| Crystal | Symmetry | System | Method | Calculated energy band gap [eV] |
|---|---|---|---|---|
| Li$_2$PdIn | No. 216 | under uniaxial strain of +2% in the [111] direction | RPBE | 0.00 |
| AlZrCN | No. 123 | biaxially strained by -1.5% in the (001) plane | DFT (PBEsol) | 0.00 |